MS2 gives rhombohedral SrAuNiZn (space group R3m) (remark: doubtful: it includes the strain energy of another functional's geometry) a formation enthalpy of -0.24 eV per atom.
revTPSS gives CaYSe2 (space group P4/mmm) an average volume per atom of 24.5 Å^3/atom.
WC gives RbLaTl2I6 (space group R3) a lowest zone-center optical phonon frequency (negative if imaginary) of 24.11 1/cm.
r²SCAN predicts that Ni2Cu2Al (space group I4/mmm) (-2% biaxial strain in the (001) plane) has an average volume per atom of 11.3 Å^3/atom.
MACE-MPA-0 (machine-learned potential) predicts that monoclinic CoPt2Cu (space group C2/m) has an average volume per atom of 13.9 Å^3/atom.
rVV10 predicts that monoclinic Hf2ZrSnSe6S2 (space group C2) has an electronic DOS in a window of about ±0.4 eV centered on the Fermi energy of 0.248 states/eV per atom, a G_H of 17.48 GPa, a polycrystalline Young's modulus (Hill) of 44.90 GPa, a highest zone-center phonon frequency of the computed cell of 282.5 1/cm, a mixing energy relative to Hf2ZrSnSe8 and Hf2ZrSnS8 in the C2/m structure of 2.988 meV/atom and a polycrystalline Poisson's ratio ν (Hill average) of 0.284.
LDA gives cubic ordered Na0.25Li0.75Cl0.75Br0.25 (space group Pm-3m) an average electron effective mass of 0.39 m_0.
r²SCAN predicts that rhombohedral Pb2HgSn2S5 (space group R-3m) (remark: without LO-TO splitting) has an ω_max(Γ) of 239 1/cm.